Computed values

When the reaction W-O + H2S → W-SH + H-O of one molecule with one W-O bond in non-crystalline WO3 (in the final state of the reaction at W in 5-fold O coordination, cleaving a typical 2.02 Å bond to O that linked 2 W at an angle of 170°) is calculated with r2SCAN+rVV10 (remark: a learned potential made the glass; other bonds change too; its cells are open ones, with large voids; the attacked bond doesn't fully break), the q_Bader(attacked W) is 2.81 e, the net Bader charge on the departing O is -1.19 e, the Bader charge of the molecule-derived S is -0.28 e and the net atomic charge of the transferred H from Bader analysis is 0.65 e.